1. V2SiGe in P21: r²SCAN mean Ge–neighbor distance (13 nearest neighbors) 2.748 Å, mean Si–neighbor distance (13 nearest neighbors) 2.738 Å